{"compound": "coherent epitaxial Cu film on Nb(110)", "method": "RPBE", "remark": "the same calculation in r2SCAN+rVV10 missed its lab check on wetting", "ΔE per atom for adding monolayer 1 from unstrained bulk metal (< 0 for wetting) [eV]": -0.18, "per-atom energy of added monolayer 2 with the unstrained bulk metal as zero [eV]": 0.15, "per-atom energy of added monolayer 3 with the unstrained bulk metal as zero [eV]": 0.28, "γ(1 ML/substrate) − γ(bare substrate), with μ_metal = E_bulk [J m⁻²]": -0.38, "average energy per atom to desorb the whole first monolayer as free atoms [eV]": 3.22, "ΔE_bury per atom (first ML beneath one substrate layer) [eV]": 0.85}
{"compound": "coherent epitaxial Hf film on Nb(100)", "method": "RPBE", "remark": "the same calculation in r2SCAN+rVV10 missed its lab check on wetting", "ΔE per atom for adding monolayer 1 from unstrained bulk metal (< 0 for wetting) [eV]": -0.49, "per-atom energy of added monolayer 2 with the unstrained bulk metal as zero [eV]": 0.24, "per-atom energy of added monolayer 3 with the unstrained bulk metal as zero [eV]": 0.07, "γ(1 ML/substrate) − γ(bare substrate), with μ_metal = E_bulk [J m⁻²]": -0.70, "average energy per atom to desorb the whole first monolayer as free atoms [eV]": 6.38, "ΔE_bury per atom (first ML beneath one substrate layer) [eV]": 0.85}